DFT results

When the reaction Mo(CO)6 → Mo(CO)5* + CO at a full inhibitor layer of hexanethiol (bound by HexSH + OH* → C6H13S* + H2O; 4.5 per nm²), less one molecule per cell, on amorphous Al2O3 film surface with an areal OH density of 7.2/nm² (1.11 nm² slab cell, gas phase at 10 Pa) is calculated with transition-state theory on optB88-vdW//r²SCAN+rVV10 (remark: not checked against measurements; from a constrained structure, not a true saddle; one patch of a glass that a learned potential made; the slab has a lower form; with estimated vibrations), the log10 of the rate constant from the adsorbed state in s⁻¹ at 250 °C is -14.3.

When the reaction HfCp(NMe2)3 → Hf(C5H5)(NMe2)2* + NMe2* (HfCp(NMe2)3 = (cyclopentadienyl)tris(dimethylamido)hafnium) at a full inhibitor layer of ethanol (bound by EtOH → C2H5O* + ½ H2; 5.7 per nm²), less one molecule per cell, on Ru (0001), bare (1.57 nm² slab cell, gas phase at 10 Pa) is calculated with transition-state theory on optB88-vdW//r²SCAN+rVV10 (remark: not checked against measurements; an unconfirmed saddle; the inhibitors move aside, over an unknown barrier; with estimated vibrations), the log10 of the rate constant from the adsorbed state in s⁻¹ at 250 °C is -4.4.

When the reaction Hf(NMe2)4 → C8H23HfN4* + H* (by C-H scission; Hf(NMe2)4 = tetrakis(dimethylamido)hafnium) at a full inhibitor layer of 1-octanethiol (bound by OctSH → C8H17S* + ½ H2; 6.1 per nm²) on Cu (111), bare (1.48 nm² slab cell, gas phase at 10 Pa) is calculated with transition-state theory on optB88-vdW//r²SCAN+rVV10 (remark: not checked against measurements; a structure isn't fully relaxed; a surface atom is drawn up, over an unknown barrier; from a constrained structure, not a true saddle; its electronic state is in doubt; with estimated vibrations), the log10 of the rate constant from the adsorbed state in s⁻¹ at 250 °C is -31.5.

When the reaction Hf(NMe2)4 → HfC8H24N4(H)* (in which the surface's O-H bond parts, with what it took from the surface in brackets; Hf(NMe2)4 = tetrakis(dimethylamido)hafnium) at a full inhibitor layer of pivalic acid (bound by tBuCOOH + OH* → C5H9O2* + H2O; 3.3 per nm²) on amorphous HfO2 with 6.7 OH per nm² (1.19 nm² cell, gas at 10 Pa) is calculated with transition-state theory on ωB97M-V//r²SCAN+rVV10 (remark: not checked against measurements; an unconfirmed saddle; one patch of a glass that a learned potential made; with estimated vibrations), the log10 of the rate constant from the adsorbed state in s⁻¹ at 250 °C is -5.4.

We ran transition-state theory on rev-vdW-DF2//r²SCAN+rVV10 on the reaction [C5HF6O2]* + HfCl4 → Cl* + [C5HF6O2]HfCl3 at a full inhibitor layer of hexafluoroacetylacetone (enol) (bound by Hhfac + NH2* → C5HO2F6* + NH3; 1.7 per nm²) on amorphous Si3N4 with 4.3 NH2 and 4.3 NH per nm² (1.16 nm² cell, gas at 10 Pa) (remark: not checked against measurements; its edge-sharing tetrahedra may be unusually reactive; one patch of a glass that a learned potential made; the slab has a lower form; with estimated vibrations) and found that its log10 of the rate constant from the adsorbed state in s⁻¹ at 250 °C is -1.9.

When the reaction [C2H3O2]* + Hf(OtBu)4 → OtBu* + [C2H3O2]Hf(OtBu)3 (Hf(OtBu)4 = tetrakis(tert-butoxo)hafnium) at a full inhibitor layer of acetic acid (bound by AcOH + OH* → C2H3O2* + H2O; 3.4 per nm²), less one molecule per cell, on amorphous SiO2 film surface with an areal OH density of 4.1/nm² (1.45 nm² slab cell, gas phase at 10 Pa) is calculated with transition-state theory on HSE06-D3(BJ)//r²SCAN+rVV10 (remark: not checked against measurements; one patch of a glass that a learned potential made; the slab has a lower form; with estimated vibrations), the log10 of the rate constant from the adsorbed state in s⁻¹ at 250 °C is 1.2.

We ran transition-state theory on rev-vdW-DF2//r²SCAN+rVV10 on the reaction O-H* + Ru(C6H6)(chd) → O-Ru(chd)(C6H6·H)* (Ru(C6H6)(chd) = (benzene)(1,3-cyclohexadiene)ruthenium) on model native oxide of W: a-WO3, 4.1 OH nm⁻² (1.46 nm² slab cell, gas phase at 10 Pa) (remark: this method missed its lab check on sticking probabilities; a lower path may exist; one patch of a glass that a learned potential made; with estimated vibrations) and found that its log10 of the rate constant from the adsorbed state in s⁻¹ at 250 °C is 3.2.

We ran transition-state theory on rev-vdW-DF2//r²SCAN+rVV10 on the reaction BuPO3H2 → C4H10O3P* + H* (by C-H scission; BuPO3H2 = butylphosphonic acid) on bare W(110) (1.13 nm² cell, gas at 10 Pa) (remark: this method missed its lab check on sticking probabilities; with estimated vibrations) and found that its log10 of the rate constant from the adsorbed state in s⁻¹ at 250 °C is 6.6.

We ran transition-state theory on optB88-vdW//r²SCAN+rVV10 on the reaction Ru(EtCp)(dmpd) → Ru(EtCp)* + dmpd* (Ru(EtCp)(dmpd) = (2,4-dimethylpentadienyl)(ethylcyclopentadienyl)ruthenium) at a full inhibitor layer of aniline (bound by aniline → C6H6N* + ½ H2; 4.5 per nm²) on bare TiN(100) (1.78 nm² cell, gas at 10 Pa) (remark: not checked against measurements; a surface atom is drawn up, over an unknown barrier; from a constrained structure, not a true saddle; its electronic state is in doubt; with estimated vibrations) and found that its log10 of the rate constant from the adsorbed state in s⁻¹ at 250 °C is -47.7.

When the reaction [C4H9S]* + Hf(NMe2)4 → NMe2* + [C4H9S]Hf(NMe2)3 (Hf(NMe2)4 = tetrakis(dimethylamido)hafnium) at a full inhibitor layer of butanethiol (bound by BuSH → C4H9S* + ½ H2; 6.1 per nm²), less one molecule per cell, on Co (0001), bare (1.47 nm² slab cell, gas phase at 10 Pa) is calculated with transition-state theory on optB88-vdW//r²SCAN+rVV10 (remark: not checked against measurements; an inhibitor lifts off the surface, over an unknown barrier; from a constrained structure, not a true saddle; with estimated vibrations), the log10 of the rate constant from the adsorbed state in s⁻¹ at 250 °C is -28.4.

We ran transition-state theory on ωB97M-V//r²SCAN+rVV10 on the reaction Ru(tmm)(CO)3 → Ru(tmm)(CO)2* + CO (Ru(tmm)(CO)3 = tricarbonyl(trimethylenemethane)ruthenium) at a full inhibitor layer of ethanol (bound by EtOH + OH* → C2H5O* + H2O; 4.1 per nm²), less one molecule per cell, on amorphous TiO2 film surface with an areal OH density of 4.1/nm² (1.46 nm² slab cell, gas phase at 10 Pa) (remark: not checked against measurements; an unconfirmed saddle; one patch of a glass that a learned potential made; with estimated vibrations) and found that its log10 of the rate constant from the adsorbed state in s⁻¹ at 250 °C is -1.6.

When the reaction O-H* + Mo(NtBu)2(NMe2)2 → O-Mo(NtBu)(NHtBu)(NMe2)2* (Mo(NtBu)2(NMe2)2 = bis(tert-butylimido)bis(dimethylamido)molybdenum) on a-MoO3 surface (4.1 OH nm⁻²) representing the native oxide of molybdenum (1.46 nm² slab cell, gas phase at 10 Pa) is calculated with transition-state theory on HSE06-D3(BJ)//r²SCAN+rVV10 (remark: r2SCAN+rVV10 missed its lab check on sticking probabilities; a lower path may exist; an electron probably moves on adsorption; one patch of a glass that a learned potential made; the adsorbed molecule is an ion; with estimated vibrations), the log10 of the rate constant from the adsorbed state in s⁻¹ at 250 °C is 4.3.

We ran transition-state theory on HSE06-D3(BJ)//r²SCAN+rVV10 on the reaction Ru(EtCp)(dmpd) → Ru(EtCp)* + dmpd* (Ru(EtCp)(dmpd) = (2,4-dimethylpentadienyl)(ethylcyclopentadienyl)ruthenium) on amorphous Ta2O5 film surface with an areal OH density of 4.7/nm² (1.27 nm² slab cell, gas phase at 10 Pa) (remark: r2SCAN+rVV10 missed its lab check on sticking probabilities; a lower path may exist; one patch of a glass that a learned potential made; the slab has a lower form; with estimated vibrations) and found that its log10 of the rate constant from the adsorbed state in s⁻¹ at 250 °C is -14.0.

When the reaction Si-H* + Ge2H6 → Si-GeH2(GeH3)* + H2 on Si(100)-(2×1), with one H on each dimer atom (1.18 nm² cell, gas at 10 Pa) is calculated with transition-state theory on ωB97M-V//r²SCAN+rVV10 (remark: r2SCAN+rVV10 missed its lab check on sticking probabilities; with estimated vibrations), the log10 of the rate constant from the adsorbed state in s⁻¹ at 250 °C is -14.1.

We ran transition-state theory on rev-vdW-DF2//r²SCAN+rVV10 on the reaction O-H* + HfCl4 → O-HfCl3* + HCl at a full inhibitor layer of butanal (bound by butanal + H* → C4H9O*; 3.0 per nm²) on hydroxylated m-ZrO2(-111) with 4.5 bridging OH/nm² (1.33 nm² slab cell, gas phase at 10 Pa) (remark: not checked against measurements; a lower path may exist; from a constrained structure, not a true saddle; the top may be a constrained point on the way into the layer; with estimated vibrations) and found that its log10 of the rate constant from the adsorbed state in s⁻¹ at 250 °C is 0.6.

When the reaction Mo(MeCp)(CO)2(NO) → Mo(CO)2(NO)* + MeCp* (Mo(MeCp)(CO)2(NO) = dicarbonyl(methylcyclopentadienyl)(nitrosyl)molybdenum) on Cu2O(100) with 5.6 bridging OH per nm² (a model of copper's native oxide) (1.43 nm² cell, gas at 10 Pa) is calculated with transition-state theory on optB88-vdW//r²SCAN+rVV10 (remark: r2SCAN+rVV10 missed its lab check on sticking probabilities; with estimated vibrations), the log10 of the rate constant from the adsorbed state in s⁻¹ at 250 °C is -4.7.